Computed values

| Crystal | Space group | Theory | Remark | Energy of a P21/c structure above this one [eV/atom] |
|---|---|---|---|---|
| NbI5 | P-1 | rev-vdW-DF2 | has imaginary modes | 0.012 |